Compound & System & Functional & Remark & Water coverage [H2O per nm²] \\
\hline
the (101) surface of polar orthorhombic (Pca21) ZrO2 & polar axis c, with water at a chemical potential of -1.0 eV from a free molecule's energy at 0 K, lowest termination found, mean of both sides, with H⁺ taken off on the polarization's positive face and H⁺ added on its negative one & r²SCAN+rVV10 & not checked against measurements & 8.1 \\
(0001) surface of α (corundum, R-3c) Al2O3 & with water at a chemical potential of -1.0 eV from a free molecule's energy at 0 K, lowest termination found & r²SCAN+rVV10 & not checked against measurements & 10.2 \\